{"formula": "Bi2Pt3S2", "sg": "I2_13", "xc": "r2SCAN", "calculated density [g/cm^3]": 11.56, "energy above the lowest-energy combination of other phases [meV atom⁻¹]": 51, "E_coh [eV atom⁻¹]": 4.31, "electronic DOS g(EF) [per eV per atom]": 0.19}
{"formula": "BaBe2Pt2", "sg": "I4/mmm", "xc": "r2SCAN", "net magnetic moment μ [μ_B/atom]": 0.00}
{"formula": "In3Mo2S4Sn3", "sg": "P3m1", "xc": "r2SCAN", "calculated density [g/cm^3]": 6.12, "E_coh [eV atom⁻¹]": 3.74, "electronic DOS g(EF) [per eV per atom]": 0.36}
{"formula": "Al2MgSc", "sg": "P4/mmm", "xc": "r2SCAN+rVV10", "calculated density [g/cm^3]": 2.76, "energy above the lowest-energy combination of other phases [meV atom⁻¹]": 37, "E_coh [eV atom⁻¹]": 3.74, "electronic DOS g(EF) [per eV per atom]": 0.29}